| Crystal | Case | Functional | Lowest Wiberg bond order from Ta to the ligand's phosphoryl O | Highest Wiberg bond order from Ta to the ligand's phosphoryl O | Lowest Ta–OH WBI | Largest Ta–hydroxide Wiberg bond order | Wiberg bond index (WBI) of the Ta–water bond |
|---|---|---|---|---|---|---|---|
| aqueous [Ta(H2PO4)2(OH)3(H2O)] | octahedral, singlet, ligand bound by 2 phosphoryl O, protonated at phosphoryl O ×4; ligand, in any protonation state: phosphate | ωB97M-V/SMD//B3LYP-D4 with no outer waters | 0.56 | 0.60 | 0.95 | 1.02 | 0.28 |